Computed values

Q: What does PBEsol give for orthorhombic CrMnIrNi in Pmmm (remark: not the ground state; doubtful)?
A: The density is 12.92 g/cm³, the mean distance to the nearest neighbour is 2.507 Å, the lattice constant a is 3.530 Å, the lattice constant b is 3.560 Å, the lattice constant c is 3.658 Å and the mean distance from the Cr site to its 12 nearest neighbours is 2.534 Å.

Q: What does r2SCAN+rVV10 give for monoclinic HgMnH$_{6}$ in C2/m?
A: The density is 5.377 g/cm³, the mean distance to the nearest neighbour is 1.701 Å, the lattice constant a is 4.550 Å, the lattice constant b is 8.105 Å, the lattice constant c is 4.543 Å and the β of the conventional cell is 105.3 °.

Task: estimate the PBEsol result for tetragonal V$_{4}$FeZn in P4/mmm.
Answer: density 7.170 g/cm³, mean distance to the nearest neighbour 2.522 Å, lattice constant a 2.927 Å, lattice constant c 8.783 Å and mean distance from the V site to its first shell of neighbours 2.666 Å

Task: estimate the PBEsol result for trigonal KTlZn$_{2}$P$_{2}$ in P$\bar{3}$m1.
Answer: density 5.195 g/cm³, mean distance to the nearest neighbour 2.671 Å, lattice constant a 4.022 Å, lattice constant c 9.950 Å and mean distance from the K site to its 18 nearest neighbours 3.637 Å

Task: estimate the HSE06 result for orthorhombic CaS$_{2}$ in Pna2$_{1}$.
Answer: density 2.528 g/cm³, mean distance to the nearest neighbour 2.343 Å, lattice constant a 8.574 Å, lattice constant b 4.356 Å, lattice constant c 7.331 Å and mean distance from the S site to its first shell of neighbours 2.100 Å

Q: What does PBEsol give for tetragonal MnGe$_{4}$S$_{5}$ in I4 ((101)-layered antiferromagnetic order)?
A: The density is 4.549 g/cm³ and the mean distance to the nearest neighbour is 2.556 Å.

Q: What does r²SCAN give for trigonal Mg$_{3}$Pb$_{3}$Se$_{5}$Te in P3m1?
A: The density is 5.122 g/cm³, the mean distance to the nearest neighbour is 2.718 Å, the lattice constant a is 4.317 Å, the lattice constant c is 24.45 Å and the mean distance from the Pb site to its 4 nearest neighbours is 3.022 Å.

Task: estimate the r²SCAN result for rhombohedral Ca$_{3}$Ir$_{2}$O$_{6}$ in R$\bar{3}$c.
Answer: density 7.333 g/cm³, mean distance to the nearest neighbour 2.136 Å, lattice constant a 8.925 Å, lattice constant c 11.83 Å and mean distance from the Ir site to its 6 nearest neighbours 2.093 Å

Task: estimate the HSE06+D3 result for trigonal Sn$_{4}$TiS$_{4}$Se$_{6}$ in P3m1.
Answer: density 5.064 g/cm³, mean distance to the nearest neighbour 2.599 Å, lattice constant a 3.700 Å, lattice constant c 31.11 Å and mean distance from the Ti site to its 6 nearest neighbours 2.532 Å

Q: What does r²SCAN give for orthorhombic Ta$_{3}$CaN in Cmcm?
A: The density is 11.61 g/cm³, the mean distance to the nearest neighbour is 2.298 Å, the lattice constant a is 2.967 Å, the lattice constant b is 12.01 Å, the lattice constant c is 9.588 Å and the mean distance from the Ca site to its 8 nearest neighbours is 3.040 Å.

Task: estimate the r²SCAN result for cubic CdSe in Fm$\bar{3}$m (+1.5% [001] uniaxial strain).
Answer: density 6.849 g/cm³, mean distance to the nearest neighbour 2.834 Å, shortest distance from Cd to its first shell of neighbours 2.834 Å, longest distance from Cd to its first shell of neighbours 2.888 Å and mean transverse strain -0.397 %
Experimentally, unstrained CdSe (P63mc) has a density of 5.66 g/cm³.

Q: What does r²SCAN give for tetragonal BaScTi$_{2}$O$_{6}$ in P4/mmm?
A: The density is 5.215 g/cm³, the mean distance to the nearest neighbour is 2.082 Å, the lattice constant a is 3.921 Å, the lattice constant c is 7.746 Å and the mean distance from the Sc site to its 12 nearest neighbours is 2.664 Å.

Task: estimate the r²SCAN result for tetragonal La$_{2}$Au$_{3}$Sn$_{6}$ in I4mm.
Answer: density 9.191 g/cm³, mean distance to the nearest neighbour 2.881 Å, lattice constant a 4.584 Å, lattice constant c 27.18 Å and mean distance from the Au site to its first shell of neighbours 2.769 Å

Task: estimate the r²SCAN result for orthorhombic ordered Sr$_{2}$Sn$_{0.5}$Ge$_{0.5}$O$_{4}$ in Cmmm.
Answer: density 5.710 g/cm³, mean distance to the nearest neighbour 2.094 Å, lattice constant a 5.573 Å, lattice constant b 12.55 Å, lattice constant c 5.571 Å and mean distance from the Sn site to its 6 nearest neighbours 2.045 Å

Q: What does r²SCAN give for Pb2KCuS2F2 in P-4m2?
A: The density is 6.377 g/cm³, the mean distance to the nearest neighbour is 2.657 Å, the lattice constant a is 4.183 Å, the lattice constant c is 9.215 Å and the mean distance from the K site to its 8 nearest neighbours is 2.866 Å.

Q: What does PBEsol give for Mn2CuIn in F-43m?
A: The density is 8.425 g/cm³, the mean distance to the nearest neighbour is 2.642 Å, the lattice constant a is 6.102 Å and the mean distance from the Cu site to its 8 nearest neighbours is 2.642 Å.